Calculated properties

compound; symmetry; case; theory; result
1T-Sc2CCl2; P-3m1; (0001) surface; r²SCAN+rVV10; ionization potential (IP) 6.16 eV
NaSi2N3; Cmc21; -; r2SCAN; "density ρ 3.18 g cm⁻³; E_hull (compound itself excluded from the hull) -132 meV atom⁻¹; cohesive energy 5.35 eV/atom"
Be2SiO4; I-42d; -; r²SCAN, harmonic; "min. optical phonon freq. at Γ (DFT-r2SCAN, neg. if imag.) 304 cm⁻¹; r2SCAN maximum zone-center phonon frequency without the nonanalytic correction 951 cm⁻¹; minimum r2SCAN phonon frequency at cell-doubling zone-boundary points (negative if imaginary) 175 cm⁻¹; r2SCAN most negative phonon frequency (0 if no imaginary modes) 0 cm⁻¹; maximum phonon frequency (r2SCAN) 1102 cm⁻¹; phonon DOS centroid (r2SCAN) 593 cm⁻¹"
FLiNiO; Pmmn, no. 59; -; r²SCAN+U; "maximum local magnetic moment 1.67 Bohr magnetons; magnetisation μ0M 0.00 T; energy gain of the FM state over the most stable alternative spin configuration -38 meV per magnetic atom"